Simulation summary

HfP₂Ti₃ (I4mm, No. 107); PBEsol; mean atomic volume: 15.0 Å³ per atom
GaHfPt (P6̄2c, No. 190), indium-on-gallium substitution (In_Ga), 1 in 12; HSE06; energy of substitution: 0.63 eV
inverse spinel copper(II) gallate (Imma, No. 74); PBEsol+SOC; maximum local spin moment: 0.606 μ_B; largest magnitude of the atomic orbital moment μL: 0.109 μ_B
chalcopyrite copper aluminum diselenide, silver-on-copper substitution (Ag_Cu), 10% Ag; PBEsol; theoretical max. energy gap near EF: 0.917 eV; theoretical occupied-unoccupied gap: 0.917 eV [measured: undoped CuAlSe2 (I-42d): band gap = 2.7 eV]
WMoS2Se2 (P3m1), As substituting for Se (next to 3 Mo), 1 in 8; r2SCAN+D3(BJ); lattice constant a: 3.245 Å; lattice constant c: 12.49 Å; ⟨dNN⟩ (dopant site, 3-fold coordination): 2.527 Å; ΔV/V (per-atom volumes): -0.766 %
Au₂Nb (001) (I4/mmm, No. 139), 18.1 Å film; r2SCAN; DOS within ~0.2 eV of EF: 0.706 states/eV per atom
InS₆Sb₃ (Cmc2₁, No. 36), ultrathin sheet, 1 layer; rVV10; E_vac − E_CBM: 4.60 eV
HgI₄SnTl₂ (C2/m, No. 12), neutral native iodine interstitial (Iᵢ), 24-atom cell, from the pure elements; MACE-MPA-0+D3(BJ) (machine-learned potential); energy of formation: -0.32 eV
CrRhAs (P-62m), (10-10) surface, 22.1 Å film; AM05 (remark: not the ground state); DOS within ~0.2 eV of EF: 0.791 states/eV per atom; spin polarization around the Fermi energy: 39.03 %; maximum local spin moment: 3.661 μ_B
orthorhombic perovskite bismuth indate (100) (Pna2₁, No. 33), 6.0 Å film; r2SCAN; E_vac − E_CBM: 3.29 eV
CuInNi₂ (I4/mmm, No. 139); r2SCAN; lattice constant a: 3.877 Å; lattice constant c: 6.894 Å; crystal density: 9.479 g cm⁻³; mean NN distance: 2.594 Å; separation of the closest pair of atoms: 2.594 Å
O₁₅Sb₃Sr₅Ta (P3m1, No. 156); HSE06 (remark: doubtful: the cell and its end members may not have kept one structure); ΔE_mix vs. P3̄m1 Sr₅Ta₄O₁₅ and P3̄m1 Sr₅Sb₄O₁₅: -4.858 meV per atom
As₂Ga₂In₃Sb₃ (C2, No. 5), selenium-on-arsenic substitution (Se_As) (next to 4 In), 1 in 6; vdW-DF-cx (remark: doubtful: it includes the strain energy of another functional's geometry); energy of substitution: -0.15 eV
As₃Sc₄Se (Cmmm, No. 65), neutral selenium vacancy (V_Se), 32-atom cell, from the pure elements; r2SCAN+D3(BJ)-ATM (remark: doubtful: it includes the strain energy of another functional's geometry); energy of formation: 4.67 eV
GaB4P5 (Imm2), Al substituting for B (site 1 of 2), 1 in 12; r2SCAN; lattice constant a: 3.366 Å; lattice constant b: 17.04 Å; lattice constant c: 4.776 Å; ⟨dNN⟩ (dopant site, 4-fold coordination): 2.274 Å; ΔV/V (per-atom volumes): 4.193 %
Fe₃Ir (100) (Pmmn, No. 59), 4.0 Å film; r2SCAN; net magnetic moment μ: 2.52 μB per atom